Computed values

Q: What does DFT (PBEsol) give for WCoPt (Imm2) (+1% uniaxial strain along [010]) (remark: without LO-TO splitting)?
A: The top zone-centre optical mode is 232 cm^-1.

Q: What does DFT (PBEsol) give for Na4RaP2 (R-3m, no. 166) (remark: without LO-TO splitting)?
A: The top zone-centre optical mode is 238 cm^-1.

Task: estimate the DFT (PBEsol) result for Ta3V3N4 (P4mm, no. 99) (remark: without LO-TO splitting).
Answer: top zone-centre optical mode 686 cm^-1

Task: estimate the MACE-MPA-0 (machine-learned potential) result for BaMg3La2 (P4/mmm, no. 123) (remark: without LO-TO splitting).
Answer: top zone-centre optical mode 195 cm^-1

Q: What does DFT (r2SCAN) give for Pd4PtAg4 (I4/mmm, no. 139) (-1% uniaxial strain parallel to [001]) (remark: without LO-TO splitting)?
A: The top zone-centre optical mode is 176 cm^-1.

Task: estimate the HSE06+D3(BJ) result for iodine monobromide (P2_1/c, no. 14) (at a pressure of 3 GPa) (remark: without LO-TO splitting).
Answer: top zone-centre optical mode 251 cm^-1

Q: What does PET-MAD-S 1.6 (machine-learned potential) give for AgInSTe (I2_12_12_1, no. 24) (remark: without LO-TO splitting)?
A: The top zone-centre optical mode is 287 cm^-1.

Q: What does hybrid DFT (HSE06) give for Sn2GePb5 (Cmm2) (remark: without LO-TO splitting)?
A: The top zone-centre optical mode is 189 cm^-1.